DFT results

titanium at the Σ3 (111) coherent twin boundary with a [1-10] tilt axis in fcc rhodium (substituting for Rh, 3.2 solute atoms per nm²) was studied in r²SCAN, where its shortest Ti-Rh distance equals 2.65 Å, its Bader charge of the Ti solute equals 1.55 e and its expansion normal to the boundary, relative to the clean one equals 0.01 Å.